At the PBEsol level, Ti2Ta2CoRu3Al8 (Fmm2) shows a volume of 15 Å^3/atom.

According to r²SCAN, Co2AgCu4 (R3m) has a ΔH$_{f}$ of 0.2 eV/atom.

According to PET-OMat-S (machine-learned potential), the (100) surface of La4HfAs5 (I4) (9.4 Å film) has a surface energy of 0.8 J m-2.

At the r²SCAN level, S on the N site (site 1 of 4) in ordered Hf$_{0.125}$Zr$_{0.875}$N (P$\bar{6}$m2, #187) (dopant: S, 12.5%) shows an electronic DOS in a window of about ±0.4 eV centered on the Fermi energy of 0.303 states/eV per atom.

According to r²SCAN, AuSnSb (P213) has an electronic DOS in a window of about ±0.4 eV centered on the Fermi energy of 0.378 states/eV per atom.

At the BLYP level, a neutral interstitial Li atom in Ga$_{3}$Al$_{5}$N$_{7}$As (Cm, #8) (supercell of 32 atoms) (remark: doubtful: the cell may not be fully relaxed) shows an electronic DOS in a window of about ±0.4 eV centered on the Fermi energy of 0.099 states/eV per atom.

At the WC level, a neutral Ta vacancy defect in tantalum niobium boride (Ta$_{2}$NbB$_{6}$) (P$\bar{3}$1m, #162) (supercell size: 27 atoms, reference: pure elements) (remark: doubtful: it includes the strain energy of another functional's geometry) shows a formation energy E$_{f}$ of 1.3 eV.

At the PBEsol level, Rb$_{4}$PtAsP (C2/m, #12) shows an electronic DOS in a window of about ±0.4 eV centered on the Fermi energy of 0.686 states/eV per atom and a ΔE$_{mix}$ vs. R$\bar{3}$m Rb$_{4}$PtAs$_{2}$ and R$\bar{3}$m Rb$_{4}$PtP$_{2}$ of -0.682 meV per atom.

At the r2SCAN+SOC level, the (010) face of tin bismuth selenide (SnBiSe$_{3}$) (P2$_{1}$/m, #11) (8.1 Å thin film) shows a valence band maximum below the vacuum level of 5.2 eV.

At the HSE06 level, Cu on the Pt site in intermetallic Nb$_{6}$PtAg (Pm$\bar{3}$, #200) (on 1 of 4 sublattice sites) (remark: doubtful: it includes the strain energy of another functional's geometry) shows an energy of substitution of 2.5 eV.

According to LMBJ, Bi on the Sn site in ilmenite CdSnO$_{3}$ (R$\bar{3}$, #148) (on 1 of 8 sublattice sites) has a total spin magnetic moment of the cell of 1 μ_B and a largest local spin magnetic moment μ$_{spin}$ of 0.179 μ_B.

At the r2SCAN+D3(BJ) level, P on the N site in yttrium zirconium nitride (YZr$_{4}$N$_{4}$) (I4/m, #87) (on 1 of 16 sublattice sites) shows an electronic DOS in a window of about ±0.4 eV centered on the Fermi energy of 0.336 states/eV per atom.

According to r2SCAN+rVV10, Pb$_{3}$Se$_{2}$Te (11$\bar{2}$0) (P$\bar{3}$m1, #164) (8.8 Å thin film) has an electron affinity (EA) of 3.6 eV.

At the r2SCAN+rVV10+SOC level, a sheet of H2CoO2 (P-3m1) (3 layers) shows a total magnetic moment per atom of 0.6 Bohr magnetons per atom.

According to r2SCAN+rVV10, Ca4Y7PbO16 (C2) (middle pair) has a pair association energy (negative favors association) of -0.614 eV.

According to r²SCAN, a neutral In vacancy defect (next to 3 Ca and 6 Mg) in intermetallic CaMgIn (P31m, #157) (supercell of 27 atoms) has an average outward movement of the atoms coordinating the defect site of -0.008 angstrom and a largest displacement of a host atom of 0.068 angstrom.